isolated AlN(0001) slab of 6 cation planes built from the P6_3mc wurtzite phase, 2×2 cell, with 1 × (Cl⁻ added on the positive face and H⁺ added on the negative face) per 33 Å² cell, faces named by its polarization as cut; LDA on r2SCAN+rVV10 geometries (remark: not checked against measurements; the film left that phase as it relaxed, and what it became depends on the search; sensitive to the arrangement of H); vacuum level step across the film (positive-polarization side minus negative-polarization side) 3.80 eV